First-principles data

r2SCAN+SOC predicts that Li incorporated on the Ga sublattice (LiGa) in Ca2 Cu3 Ga2 (C2/m, no. 12) (1-in-8 replacement) has a density of states within about 0.4 eV of the Fermi energy of 0.438 states/eV per atom. vdW-DF3-opt1 predicts that Mg4 Y5 Zn1 (P4/mmm, no. 123) has a density of states within about 0.4 eV of the Fermi energy of 1.018 states/eV per atom. AM05 gives Ni incorporated on the Pd sublattice (NiPd) (12-fold site) in Pd5 Si1 Y1 (P4/mmm, no. 123) (1-in-20 replacement) a density of states within about 0.4 eV of the Fermi energy of 0.203 states/eV per atom. GGA-PBEsol predicts that Sc3BiN (R-3m) has a density of states within about 0.4 eV of the Fermi energy of 0.900 states/eV per atom. GGA-PBEsol predicts that a neutral N vacancy (next to 2 Co) in Ca2CoCuN2 (Pmmm) (24-atom cell) has a density of states within about 0.4 eV of the Fermi energy of 0.616 states/eV per atom, a net spin magnetization integrated over the cell of 0.000 Bohr magnetons and a largest local magnetic moment (spin contribution) of 0.987 Bohr magnetons. r²SCAN predicts that I incorporated on the S sublattice (IS) in Bi1 Pd1 S1 (P2<sub>1</sub>3, no. 198) (1-in-8 replacement) has a density of states within about 0.4 eV of the Fermi energy of 0.327 states/eV per atom. GGA-PBEsol predicts that Ge substituting for As (site 2 of 2) in B3N2As (P3m1) (1 in 8) has a density of states within about 0.4 eV of the Fermi energy of 0.107 states/eV per atom. GGA-PBEsol predicts that Ga substituting for Al in cubic Laves phase LaAl2 (Fd-3m) (1 in 16) has a density of states within about 0.4 eV of the Fermi energy of 0.627 states/eV per atom. HSE gives Au1 Mn3 Ta2 (P6<sub>3</sub>/mmc, no. 194) a density of states within about 0.4 eV of the Fermi energy of 0.538 states/eV per atom. r2SCAN+rVV10+SOC predicts that a neutral Ag vacancy (12-fold site) in ScAg8Zn4 (C2/m) (26-atom cell) has a density of states within about 0.4 eV of the Fermi energy of 0.412 states/eV per atom. vdW-DF-cx predicts that Mg3HfIn4 (C2/m) has a density of states within about 0.4 eV of the Fermi energy of 0.466 states/eV per atom. AM05 predicts that GeSi6C (Pmm2) has a density of states within about 0.4 eV of the Fermi energy of 0.087 states/eV per atom.